Calculated properties

Q: What does DFT-r2SCAN give for t-phase (P42/nmc) ZrO2 with Gd and Ce dopants on 12.5% and 6.25% of the cation sites and compensating vacancies on 3.12% of the O sublattice (no applied stress, one SQS realization with cell contents Zr26Gd4Ce2O62) (remark: not checked against measurements; the tetragonal cell is distorted, and is tetragonal only on average)?
A: The ε∞ (mean) is 5.02.

Task: estimate the one-shot HSE06 on r2SCAN+rVV10 orbitals and geometries result for a free-standing (100) film of 3 cation layers cut from θ (C2/m) Al2O3 (indexed on a 11.8 × 2.9 × 5.6 Å cell, bare) (remark: this method missed its lab check; the k-mesh can miss a band edge).
Answer: ionisation energy I from bulk Ev at the face with higher E_vac 10.50 eV and ionization energy from the bulk VBM at the surface with the lower vacuum level 7.86 eV

Task: estimate the HSE06 on r2SCAN geometries result for an O atom (bonded to 2 In and 1 Zn; 3.39 Å from the defect) at interstitial H (charge -1; as H on metal; nearest metals In at 2.0 Å, In at 2.0 Å, In at 2.3 Å, Zn at 3.0 Å and Zn at 3.0 Å) in amorphous multicomponent oxide with In, Ga and Zn cations in a mole ratio of 4:2:3 (remark: such values missed their lab check; a learned potential made the glass; usually not the lowest form at this charge; includes a lasting rearrangement of the glass).
Answer: ¹⁷O QCC (C_Q) 5.99 MHz

Task: estimate the HSE06 ΔSCF on r2SCAN geometries result for an O atom (of a hydroxyl; neighbours In at 2.19 Å (which has 6 O), In at 2.19 Å (6 O), In at 2.42 Å (3 O); H at 0.983 Å; 0.98 Å from the defect) at interstitial H (charge -1; as a hydroxyl; nearest metals In at 2.6 Å, In at 2.7 Å, Ga at 2.8 Å, In at 2.8 Å and In at 3.0 Å) in InGaZnO4 quenched into the amorphous state at 270 K ps⁻¹ (remark: a learned potential made the glass; metals trap two of the electrons, and in HSE06 such forms are almost never as stable as charge +1; includes a lasting rearrangement of the glass; without the cell's charged background, about 0.2 eV higher per unit of positive charge).
Answer: O 1s chemical shift in binding energy, referenced to the average of all O sites in the defect-free film 1.82 eV

Task: estimate the r2SCAN+rVV10 result for the etch step (*Si)CF3 + HF(g) → *SiF + CHF3(g) (HF breaking the last C-Si back bond; once the site has reacted with 2 F2; C in place of the reacting Si atom) on Si(100)-(2×1), with one F on each dimer atom (1.18 nm² cell) (remark: may include the relief of strain in an etched pit).
Answer: zero-point correction ΔE_ZPE to the energy of reaction from isolated reactants to isolated products 0.12 eV

Task: estimate the r2SCAN+rVV10 result for an N atom (bonded to 2 Si and 2 Ni of the surface) of reacted NF3 (split into N (on Ni and Si) and 3 × F (on Si)) on pristine NiSi(010) in the Pnma setting with b as the smallest lattice parameter (surface coverage 0.89 nm⁻²) (remark: the thin slab distorts; the surface is metastable, as it has a lower form; other products may be lower).
Answer: minimum adsorbate–substrate bond length d(N–Si) 1.76 Å, d_max(N–Si) to the surface 1.79 Å, minimum adsorbate–substrate bond length d(N–Ni) 1.89 Å, d_max(N–Ni) to the surface 1.95 Å and Δz above the uppermost heavy atom of the adsorbate-free surface 0.1 Å

Q: What does PBE0-D3(BJ)//ωB97X-D3(BJ) give for gaseous Mo(EtCp)(CO)(NO) (name: carbonyl(ethylcyclopentadienyl)(nitrosyl)molybdenum) (remark: not checked against measurements)?
A: The electron affinity at the fixed neutral geometry is 1.16 eV, the electron affinity (adiabatic) is 1.49 eV and the anion vertical electron detachment energy (VEDE) is 2.02 eV.

Task: estimate the RPBE result for intact Al–O bond near the amorphous Al2O3/amorphous InGaZn4O7 interface (0.9 Å into the amorphous Al2O3 from interface 1, total charge 0, reaction: Al-O + H2 → Al-H + H-O) (remark: one path at one site in one model; not checked against measurements).
Answer: ETS − E(site⁰) − E(H2, gas) 2.45 eV and relative energy of the final state (zero: separated neutral site and H2 gas molecule) 1.94 eV

Q: What does PBE0-D3(BJ) give for the gas-phase reaction TiEt2 → TiEt + Et?
A: The interatomic distance from titanium to the carbon atom of the leaving ligand in the reactant is 2.090 Å, the total bond order to the leaving ligand (Wiberg-Mayer analysis) is 0.78, the relaxed force constant of the bond that breaks is 182 N/m, the total Bader charge of the departing ligand in the reactant complex is -0.59 e and the electronic bond dissociation energy without fragment relaxation is 271 kJ mol⁻¹.

Task: estimate the r2SCAN + Boltzmann transport with a constant relaxation time result for LuHCl [#166] (crystal structure from r2SCAN) (remark: this method missed its lab check on Hall coefficients for a constant mean free path; without dispersion, so weakly bound layers or chains may lie too far apart; a component's sign depends on the scattering that is assumed; so anisotropic that a polycrystal's value can lie far from the mean; numerically unsure, as it hardly conducts in one direction).
Answer: weak-field ordinary Hall coefficient at 295 K with the magnetic field along the a axis -38.7 ×10⁻¹⁰ m³/C, 295 K low-field ordinary Hall coefficient (B along c, electrons negative, holes positive) 49.5 ×10⁻¹⁰ m³/C and directional mean of the ordinary Hall coefficient for ωcτ ≪ 1 at 295 K (RH < 0 for electrons) -9.31 ×10⁻¹⁰ m³/C

Q: What does rev-vdW-DF2 give for Ru(EtCp)2 adsorbed on bare Cu(111) (molecularly adsorbed at 0.67 per nm²) (remark: the same calculation in r2SCAN+rVV10 missed its lab check)?
A: The Ead (negative values indicate attraction to the surface) is -0.81 eV.

Task: estimate the DFT-r2SCAN result for the 11 O atoms (those within 4 Å of the defect) at an O vacancy (charge 0; the missing O was bonded to 3 Ga; nearest metals Ga at 1.5 Å, Ga at 1.6 Å, Ga at 2.2 Å, Ga at 3.5 Å and Ga at 3.9 Å) in amorphous In-Ga oxide (In:Ga = 1:5) (remark: not checked against measurements; a learned potential made the glass).
Answer: mean O 1s ΔBE (initial state, same atoms, defective minus defect-free) 0.02 eV

Task: estimate the r2SCAN+rVV10 result for a Se atom (bonded to 2 H, and to Rh of the surface) of intact adsorbed H2Se on bare (111)-oriented rhodium surface (surface coverage 1.01 nm⁻²) (remark: at best metastable, as a reacted form is lower).
Answer: d(Se–H) 1.48 Å, distance from adsorbate Se to the bonded surface Rh atom 2.40 Å and Δz above the uppermost heavy atom of the adsorbate-free surface 2.5 Å

Q: What does one-shot HSE06 on r2SCAN+rVV10 orbitals and geometries give for a polar o-phase (Pca21) Hf0.5Zr0.5O2 (010) film with 6 layers of metal ions and vacuum on both sides (polarization along the c axis, alternating Hf/Zr layers, coverage of 1 NH3 per 27 Å² on each surface) (remark: this method missed its lab check; sensitive to the arrangement of H; the k-mesh can miss a band edge)?
A: The ionisation potential from the bulk valence band maximum averaged over the two faces is 6.41 eV.

Task: estimate the r2SCAN with a full core hole result for an O atom (neighbours Zn at 1.92 Å (which has 4 O), In at 2.12 Å (5 O), In at 2.14 Å (6 O), In at 2.56 Å (6 O)) in amorphous multicomponent oxide with In, Ga and Zn cations in a mole ratio of 2:1:1 (defect-free, melt-quenched sample 2, broadened by 1 eV, energy scale aligned to the experimental peak of ZnO) (remark: not checked against measurements; a learned potential made the glass).
Answer: absolute height of the 1st of 3 peaks in the oxygen K-edge absorption spectrum 0.86 Mb, X-ray absorption cross-section σ at the 2nd of 3 O K-edge peaks 0.79 Mb and σ_peak (O K-edge XAS, peak 3 of 3) 0.70 Mb

Q: What does harmonic transition-state theory on r2SCAN+rVV10//rev-vdW-DF2 give for the reaction RuF3* → RuF2* + F* on Ru(0001) (remark: the same calculation in rev-vdW-DF2 missed its lab check on barriers)?
A: The log10 of the rate constant of the forward reaction in s⁻¹ at 200 °C is 8.4, the log10 of the rate constant of the forward reaction in s⁻¹ at 300 °C is 9.3, the log10 of the rate constant of the forward reaction in s⁻¹ at 400 °C is 9.9 and the log10 of the site-normalized backward rate constant in s⁻¹ at unit coverages, 300 °C is 8.6.

Task: estimate the DFT-r2SCAN result for P on In's site near the interface of HfO2 on In-terminated InP(001) (3.6 Å into the InP from interface 1, the upper cation-terminated (001) face of InP against HfO2, at a site bonded to 4 P) (remark: one site in one model; includes a wider rearrangement of the stack; its depth differs with its charge; the same calculation in HSE06 missed its lab check).
Answer: effective Hubbard correlation energy U of the defect at charge +1 -0.63 eV and effective Hubbard correlation energy U of the defect at charge 0 0.78 eV

Task: estimate the LAK ΔSCF on r2SCAN geometries result for an In atom (neighbours O at 2.07, 2.10, 2.15, 2.21 and 2.21 Å; nearest metal Zn at 3.04 Å) in amorphous multicomponent oxide with In, Ga and Zn cations in a mole ratio of 1:1:4 (non-defective cell, melt-quench realization 2) (remark: not checked against measurements; a learned potential made the glass).
Answer: In 3d chemical shift in binding energy, referenced to the average of all In sites in the defect-free film 0.10 eV

Task: estimate the DFT-HSE06 result for a Si–H defect pair (Si_Hf–H_i) in baddeleyite-type HfO2 (charge 0, spin 1/2, about C1 symmetry, nucleus: Hf with 7 O at 2.04 to 2.24 Å, 3.37 Å from the atom with the most spin) (remark: this charge is never the stable one).
Answer: atomic spin population (Voronoi partitioning) 0.006 electrons and d-orbital spin population in the atom's PAW sphere 0.006 electrons

Task: estimate the ωB97X-D3(BJ) result for gaseous La(SiH3)Cl2⁺ (doublet, cation of: dichloro(silyl)lanthanum).
Answer: ZPE 0.679 eV and max. harmonic vib. freq. 2299 1/cm

Task: estimate the r2SCAN ΔSCF on r2SCAN+rVV10 geometries result for a C atom (bonded to O, and to N and Si of the surface) of intact adsorbed CO on beta-Si3N4 (0001) (clean surface) (surface coverage 0.67 nm⁻²) (remark: its lab check passed, but had no case like this; the surface is metastable, as it has a lower form; less sure, as electrons probably drifted into a level that the hole pulls down).
Answer: C 1s binding energy (referenced to the vacuum level of the adsorbate-free surface, calibrated to one measured line) 292.88 eV

Task: estimate the a collision-limit estimate on PBE0-D3(BJ) result for the gas-phase reaction SiCl3(NHtBu) → SiCl3 + NHtBu (remark: not checked against measurements).
Answer: common logarithm of an upper bound on the high-pressure-limit rate constant in s⁻¹ at 200 °C -25.9, common logarithm of an upper bound on the high-pressure-limit rate constant in s⁻¹ at 300 °C -17.8 and common logarithm of an upper bound on the high-pressure-limit rate constant in s⁻¹ at 400 °C -12.2

Task: estimate the transition-state theory on rev-vdW-DF2//r2SCAN+rVV10 result for the reaction [CH3S]* + Mo(CO)6 → [CH3S]Mo(CO)5* + CO at a full inhibitor layer of methanethiol (bound by MeSH → CH3S* + ½ H2; 8.1 per nm²) on bare W(110) (1.48 nm² cell, gas at 10 Pa) (remark: not checked against measurements; a higher saddle may lie on the way; a product has no bond to the surface, and might desorb; from a constrained structure, not a true saddle; with estimated vibrations).
Answer: log10 of the net turnover frequency in s⁻¹ at 150 °C, neglecting competing reactions -35.5, log10 of the net turnover frequency in s⁻¹ at 250 °C, neglecting competing reactions -29.2 and log10 of the net turnover frequency in s⁻¹ at 350 °C, neglecting competing reactions -24.9

Q: What does r2SCAN ΔSCF on r2SCAN+rVV10 geometries give for a Hf atom (in C4H12HfN2; bonded to 2 N, and to 3 O of the surface) of the adsorbed product of the step O-H* + O-Hf(NMe2)3* → (O)2Hf(NMe2)2* + HNMe2 (earlier: Hf(NMe2)4 binds at O-H and loses NMe2 as HNMe2) on hydroxylated hexagonal La2O3(0001), with 10.0 OH per nm² (coverage 0.83 per nm²) (remark: its lab check passed, but had no case like this; one of several forms of this termination; the surface is metastable, as it has a lower form; its calibration, in a metal, may not carry over; the product may have lower forms; a little less sure, as it converged slowly; less sure for a transition metal in a compound)?
A: The Hf 4f7/2 binding energy (referenced to the vacuum level of the adsorbate-free surface, calibrated to one measured line) is 18.47 eV.